Simulation summary

| crystal | symmetry | system | method | result |
|---|---|---|---|---|
| monoclinic Ag2 Se1 Si1 Te2 | Cm | - | DFT-r2SCAN | computed largest energy gap near the Fermi level 0.649 eV; computed E_LUMO − E_HOMO 0.649 eV |
| In3 Ru1 | - | (100) slab, around 7 angstroms thick, outermost indium swapped out for cadmium | BEEF-vdW | work function φ 4.02 eV |